{"formula": "HfTiC2", "sg": "P4/mmm", "case": "O at the C position (OC) (next to 2 Hf and 4 Ti), 1/16 substitution", "xc": "DFT-PBEsol", "lattice constant a [Å]": 3.169, "c-axis length [Å]": 4.442, "avg. dopant–NN distance (6 neighbors) [Å]": 2.291, "ΔV/V (per-atom volumes) [%]": -0.040}